Calculated properties

formula; space group; system; measured; method; remark; result
Ca2CdSb; Amm2; with the lattice vectors of Ca2GaSb; -; GGA-PBEsol; -; "mean distance to the nearest neighbour 2.982 Å; mean distance from the Cd site to its 9 nearest neighbours 3.141 Å"
Ga2SSe3Tl2; P3m1; pressurized to 1.5 GPa; -; HSE; doubtful: the step to a band edge, which was taken from another method's bands, may not hold here; computed band gap 0.51 eV
TiSnS4; P3m1; +2% biaxial strain in the (0001) plane; -; GW (G0W0@PBE); -; computed band gap 1.28 eV
AlCl2CuF2; P4mm; -; -; PBE+D3(BJ); -; volume 17.0 Å³/atom
Br3Cs2I3Zr; R3m; biaxial ε∥ = +1%, (0001) plane; -; r²SCAN; -; "lattice constant a 8.245 Å; lattice constant c 19.56 Å; density 4.229 g/cm³; mean distance to the nearest neighbour 3.025 Å; shortest distance from I to its first shell of neighbours 2.895 Å; longest distance from I to its first shell of neighbours 2.895 Å"
Ga3Ge; C2/m; -; -; r²SCAN; doubtful: it includes the strain energy of another functional's geometry; formation energy 0.17 eV/atom
CGe8Si7; Cm; pressurized to 4 GPa; -; GFN1-xTB (tight binding); -; density of states within about 0.4 eV of the Fermi level 0.094 states/eV per atom
Rh2O3; R-3c; -0.75% biaxial strain in the (10-10) plane; -; MACE-MPA-0+D3(BJ) (machine-learned potential); -; volume 10.7 Å³/atom
indium(II) telluride-I; -; -; a = 8.444, c = 7.136 Å (B37), density 6.29 g/cm³ (298 K); r²SCAN; -; "lattice constant a 8.601 Å; lattice constant c 7.211 Å; density 6.037 g/cm³; mean distance to the nearest neighbour 3.025 Å; shortest distance from In to its first shell of neighbours 2.832 Å; longest distance from In to its first shell of neighbours 3.637 Å"
Ge3Ni5; C2/c; pressurized to 5 GPa; -; GGA-PBEsol; -; "longest distance from Ge to its first shell of neighbours 2.681 Å; change in volume -2.540 %"
Ni3AgCuIn; P-6m2; -; -; GGA-PBEsol; -; computed band gap 0.00 eV
wurtzite GaAs; P63mc; -; GaAs (phase not stated): bulk modulus 75.5 GPa (298 K, cubic, from single-crystal elastic constants); PET-MAD-S 1.6 (machine-learned potential); -; bulk modulus 64 GPa